Computed values

* amorphous InGaZnO₄, O atom (bonded to 2 In and 2 Ga at 1.85 to 2.43 Å), pristine, quenched model 6: DFT-r2SCAN (remark: such values missed their lab check; a learned potential made the glass) ¹⁷O quadrupolar coupling constant C_Q 3.35 MHz, quadrupole asymmetry parameter η 0.83